DFT results

Formula	System	Method	Remark	Result
parallel bilayer of CdCl2 on GaSe in AbbA AbC stacking	stacking sequence read from the bottom up, capital letters denote anions, lattice-matched by strain	DFT-LDA	not checked against measurements	total energy with respect to AbbA BcA stacking 47.68 meV per unit cell; vertical distance between the nearest atomic planes of adjacent layers 3.675 angstrom; potential step ΔV (upper minus lower vacuum) 9.7 mV
bilayer of PtSSe (Se-Pt-S from the bottom) on GaS in AbbA AbC stacking	stacking sequence read from the bottom up, capital letters denote anions, lattice-matched by strain	HSE06-D3(BJ) on r2SCAN+rVV10 geometries	not checked against measurements; sensitive to the layer spacing, which this method didn't relax	total energy with respect to AbbA BcA stacking 112.17 meV per unit cell